Simulation summary

Formula, Symmetry, Theory, Volume [Å³/atom]
Mg2ScNbO6, C2/m, MACE-MPA-0 (machine-learned potential), 12
ordered Mg0.5Zn0.5O, "R-3m, No. 166", PBEsol, 10